First-principles data

## Ti3TaC3 (space group Cmcm), -1.6% biaxial strain in the (010) plane
PET-MAD-S 1.6 (machine-learned potential) results
ΔE vs. the undeformed cell: 8.289 meV atom⁻¹
mean in-plane stress (negative in compression): -7.313 GPa

## monoclinic Ba2La2O5 (space group No. 14), +1.5% equibiaxial strain in (001)
PET-OMat-S (machine-learned potential) results
ΔE vs. the undeformed cell: 2.903 meV atom⁻¹
mean in-plane stress (negative in compression): 1.596 GPa

## trigonal B2PAs (space group No. 156), +1.2% equibiaxial strain in (0001)
SCAN results
ΔE vs. the undeformed cell: 4.794 meV atom⁻¹
mean in-plane stress (negative in compression): 5.081 GPa

## SiN2 (space group Pa-3), -2.4% uniaxial strain along [001]
PBEsol results
ΔE vs. the undeformed cell: 10.20 meV atom⁻¹
σ_uniaxial (tensile > 0): -18.97 GPa

## double perovskite Cs2AgAuCl6 (space group No. 139), +2.4% axial strain in the [001] direction
LDA results
ΔE vs. the undeformed cell: 1.545 meV atom⁻¹
σ_uniaxial (tensile > 0): 0.954 GPa

## tetragonal Y2SeO6 (space group No. 121), -2% equibiaxial strain in (110)
PBEsol results
ΔE vs. the undeformed cell: 9.299 meV atom⁻¹
mean in-plane stress (negative in compression): -5.516 GPa

## Ca2SnO4 (space group Pbam), +3% biaxial strain in the (010) plane
LAK results
ΔE vs. the undeformed cell: 14.75 meV atom⁻¹
mean in-plane stress (negative in compression): 6.096 GPa

## monoclinic FePt2Pd6 (space group No. 12), under +4.5% shear between [001] and [010]
EAM (force field) results
ΔE vs. the undeformed cell: 7.881 meV atom⁻¹
shear stress τ: 3.877 GPa

## D019 trititanium aluminide, under +1.8% shear between [1-100] and [0001]
SevenNet-0 (machine-learned potential) results
ΔE vs. the undeformed cell: 0.384 meV atom⁻¹
shear stress τ: 0.402 GPa

## CoPtPdNi5 (space group P4/mmm), -0.5% uniaxial strain along [110]
EAM (force field) results
ΔE vs. the undeformed cell: 0.141 meV atom⁻¹
σ_uniaxial (tensile > 0): -0.742 GPa

## monoclinic MnCoPd2Ni2 (space group No. 10), +1.5% axial strain in the [010] direction
PET-OMat-S (machine-learned potential) results
ΔE vs. the undeformed cell: 1.299 meV atom⁻¹
σ_uniaxial (tensile > 0): 2.008 GPa

## rhombohedral ScZnGaO4 (space group No. 160), -1.2% equibiaxial strain in (0001)
PBEsol results
ΔE vs. the undeformed cell: 3.326 meV atom⁻¹
mean in-plane stress (negative in compression): -3.777 GPa

## Sn2Ge2Si3 (space group R3m), -1.6% biaxial strain in the (0001) plane
SevenNet-l3i5 (machine-learned potential) results
ΔE vs. the undeformed cell: 4.863 meV atom⁻¹
mean in-plane stress (negative in compression): -1.963 GPa

## rhombohedral Ti3MoN4 (space group No. 166), +1% equibiaxial strain in (0001)
GFN1-xTB (tight binding) results
ΔE vs. the undeformed cell: 2.006 meV atom⁻¹
mean in-plane stress (negative in compression): 2.635 GPa

## Ga2InPAs2 (space group P3m1), -3% biaxial strain in the (0001) plane
r²SCAN results
ΔE vs. the undeformed cell: 22.60 meV atom⁻¹
mean in-plane stress (negative in compression): -5.249 GPa

## trigonal ordered In0.5Al0.5As (space group No. 156), -2% equibiaxial strain in (11-20)
LAK results
ΔE vs. the undeformed cell: 9.255 meV atom⁻¹
mean in-plane stress (negative in compression): -2.786 GPa

## Sr2SiGeH12 (space group R-3m), +2.4% biaxial strain in the (0001) plane
SOGGA results
ΔE vs. the undeformed cell: 2.926 meV atom⁻¹
mean in-plane stress (negative in compression): 2.145 GPa

## rhombohedral CdHg2S2Se (space group No. 160), -2.25% equibiaxial strain in (0001)
PBEsol results
ΔE vs. the undeformed cell: 8.011 meV atom⁻¹
mean in-plane stress (negative in compression): -2.087 GPa

## trigonal ordered Hf1.5Ti0.5CS (space group No. 164), +1.2% equibiaxial strain in (0001)
r²SCAN results
remark: doubtful
ΔE vs. the undeformed cell: 4.711 meV atom⁻¹

## β-silicon nitride, -2.4% axial strain in the [0001] direction
r2SCAN+rVV10 results
ΔE vs. the undeformed cell: 10.34 meV atom⁻¹
σ_uniaxial (tensile > 0): -13.52 GPa

## tetragonal AgInGa5 (space group No. 123), -1.2% equibiaxial strain in (110)
PET-OMat-S (machine-learned potential) results
remark: doubtful: it relaxed to a cell whose proportions differ from the given one's by over 8%
ΔE vs. the undeformed cell: 0.869 meV atom⁻¹
mean in-plane stress (negative in compression): -0.511 GPa

## tetragonal Mg4CuGa (space group No. 97), +0.8% equibiaxial strain in (110)
PBEsol results
remark: doubtful
ΔE vs. the undeformed cell: 0.608 meV atom⁻¹

## WReSeS3, sheet, +2% uniaxial strain along a shortest lattice vector, other dimensions held
PET-OMAD-S (machine-learned potential) results
ΔE vs. the undeformed cell: 3.295 meV atom⁻¹
uniaxial stress as force per unit width (positive for tension): 1.873 N/m

## orthorhombic Zr3MoRu2Si3 (space group No. 38), -1.5% axial strain in the [001] direction
r²SCAN results
ΔE vs. the undeformed cell: 3.377 meV atom⁻¹
σ_uniaxial (tensile > 0): -4.239 GPa